Task: estimate the PBEsol, with HSE06's band energies result for AgCuGa2O4 (P-6m2).
Answer: density-of-states-mass-weighted electron mobility 67 cm² V⁻¹ s⁻¹ and electron mobility along the c axis of a tetragonal, trigonal or hexagonal crystal 260 cm² V⁻¹ s⁻¹